Simulation summary

crystal; case; functional; fractional contribution of the defect's boron atom to the kinetic energy of the mode; mode kinetic energy fraction on N at 1.44 Å from the defect's B; KE(N)/KE(mode) for N at 1.54 Å from defect B (higher ratio of 2 such atoms); fraction of the mode's kinetic energy on an N atom 1.54 Å from the defect's B (smaller fraction of 2 such atoms); angle of the mode eigenvector to the crystallographic c axis at the defect's boron atom [deg]
gallium nitride (GaN); nearest-neighbor B_Ga–Ca_Ga pair, charge 0, Cs symmetry, local vibrational mode: the 7th highest of 9, in a phonon gap; r²SCAN; 0.28; 0.22; 0.14; 0.14; 56